Simulation summary

ilmenite-type CuVO3 (R-3, #148), Sr on the vanadium site, 1/8 substitution by DD-PBE0 -> calculated largest eigenvalue gap in the neighborhood of the Fermi level 0.480 eV, calculated ε(lowest unoccupied) − ε(highest occupied) 0.162 eV, net spin magnetic moment per cell 3 μB, maximum site-projected spin moment 0.410 μB
CdInSbSe, (11-20)-oriented slab, approximately 9 Å thick, indexed in the ordered unit cell, with As on the outermost Sb sites by r²SCAN -> E_vac − E_VBM 5.43 eV
Fe3Al2Ge (P63/mmc), (10-10) surface, 4.2 Å film by r²SCAN -> specific surface energy 1.81 J/m²
La4Ir3Cu (Pmm2, #25), neutral Ir vacancy defect (site 2 of 3), 32-atom host supercell by r²SCAN -> average nearest-neighbor outward relaxation at the defect site 0.058 angstrom, greatest distance moved by any host atom 0.129 angstrom
MnZn2O3 (Cc, #9), Se on the O site (site 1 of 3), 1/18 substitution by GGA-PBEsol (remark: doubtful: it relaxed to a cell whose proportions differ from the given one's by over 8%) -> substitution energy E_sub 2.50 eV
Hf3ZrRh2 (P4/mmm, #123) by HSE -> calculated E_gap 0.00 eV
W (Im-3m), La substituting for W, 3.12% La by HSE03 -> near-Fermi-level density of states (DOS, window half-width ≈ 0.4 eV) 0.380 states/eV per atom
Sr2Pt3PdAl4 (P-4m2, #115), neutral Pt-on-Al antisite (site 1 of 3), 30-atom supercell, elemental reference states by GGA-PBEsol -> E_form 0.87 eV
In7P6As (P1, #1) by HSE -> calculated largest eigenvalue gap in the neighborhood of the Fermi level 1.311 eV, calculated ε(lowest unoccupied) − ε(highest occupied) 1.311 eV
YNi2Zn3 (P6/mmm, #191), Sr on the Y site, 1/6 substitution by HSE -> substitution energy E_sub 1.30 eV
CaAg2In, (10-10) film, about 8 Å thick (on the ordered crystal's own axes), with Zn for the outermost Ag by r²SCAN (remark: doubtful) -> near-Fermi-level density of states (DOS, window half-width ≈ 0.2 eV) 0.398 states/eV per atom
Zr3PdAu2Zn3(10-10) surface (P-62m, #189), 19.3 Å thick layer by optB88-vdW -> near-Fermi-level density of states (DOS, window half-width ≈ 0.2 eV) 0.771 states/eV per atom
NbCl2I2 (Immm), neutral I vacancy (site 2 of 2), 40-atom cell by HSE06+D3(BJ) -> calculated largest eigenvalue gap in the neighborhood of the Fermi level 1.429 eV, net spin magnetic moment per cell 1 μB, maximum site-projected spin moment 0.170 μB
MoReS3Te (Pm, #6), 2D sheet, 1 ML by vdW-DF2 (remark: doubtful) -> work function φ 4.19 eV
Ga3Al3As5Sb (Pm, #6), Be on the Al site (site 1 of 3), 1/12 substitution by HSE -> calculated largest eigenvalue gap in the neighborhood of the Fermi level 1.010 eV, calculated ε(lowest unoccupied) − ε(highest occupied) 0.000 eV
Bi2SSeI2, Te on the I site (site 2 of 2) in a sheet, 1/12 substitution by r²SCAN+D3(BJ) (remark: doubtful) -> E_vac − E_VBM 6.31 eV
LaCuRhGe2 (I-4m2), (100) surface, 8.4 Å film by HSE -> near-Fermi-level density of states (DOS, window half-width ≈ 0.2 eV) 0.398 states/eV per atom
GaAl2As3(010) surface (Pmn21, #31), 12.1 Å thick layer by SevenNet-0 (machine-learned potential) -> specific surface energy 0.60 J/m²
Li6NCl3 (P-3m1, #164), S on the Cl site (site 1 of 2), 1/12 substitution by r²SCAN -> lattice parameter a 3.627 angstrom, cell length c 12.26 angstrom, mean dopant–neighbour distance over the 6 closest atoms 2.350 angstrom, relative change in volume per atom -0.537 %
Fe4Rh5Zn(110) surface (P4/mmm, #123), 8.4 Å thick layer by HISS -> total magnetic moment per atom 1.88 μ_B/atom
TaNb2MoS8 (P-6m2, #187), neutral S vacancy defect (site 4 of 4), 48-atom supercell, elemental reference states by rVV10 -> E_form 2.72 eV
Cu2InGaSe2Te2(100) surface (C2, #5), 14.7 Å thick layer by GGA-PBEsol -> conduction band minimum below the vacuum level 3.93 eV
SrRh6SiAs3 (P-6m2, #187), neutral As self-interstitial, 33-atom supercell, elemental reference states by rev-vdW-DF2 (remark: doubtful: it includes the strain energy of another functional's geometry) -> E_form 5.13 eV
Pb5SSe2Te2 (I4mm, #107) by GAM (remark: doubtful) -> mean electronic dielectric constant ε∞ 18.77, directionally averaged long-wavelength refractive index 4.332
InGa3P3As(11-20) surface (R3m, #160), 7.9 Å thick layer by HISS -> calculated Eg (direct) 2.514 eV
Al2O3 (alumina) (C2/c, #15), (010) slab, 8.6 Å thick layer by GGA-PBEsol -> calculated E_gap 3.46 eV [expt.: bulk Al2O3 (phase not stated): band gap = 9.0 eV (approximate)]
TaMo3Ge7Si (Pm, #6) by HSE -> near-Fermi-level density of states (DOS, window half-width ≈ 0.4 eV) 0.170 states/eV per atom
Mn3Co2Pt2Ni5 (Pm, #6), Au on the Pt site (next to 4 Co, 4 Mn, 2 Ni and 2 Pt), 1/4 substitution by PET-OMat-S (machine-learned potential) -> substitution energy E_sub 0.72 eV
SrPdAuSn2(100) surface (P4/nmm, #129), 4.7 Å thick layer by HSE (remark: doubtful) -> near-Fermi-level density of states (DOS, window half-width ≈ 0.2 eV) 0.556 states/eV per atom
HfNb2MoC4(010) surface (C2/m, #12), 7.9 Å thick layer by HSE12s -> calculated E_gap 0.00 eV
CaCu8As4 (I4/m) by GGA-PBEsol -> near-Fermi-level density of states (DOS, window half-width ≈ 0.4 eV) 0.318 states/eV per atom, Voigt–Reuss–Hill shear modulus 23.69 GPa, E_VRH 65.26 GPa, elastic modulus C11 117.3 GPa, elastic modulus C12 68.62 GPa, elastic modulus C13 71.81 GPa
NbVS5 (P21/m, #11) by rVV10 (remark: without LO-TO splitting) -> ω_max(Γ) 494 cm-1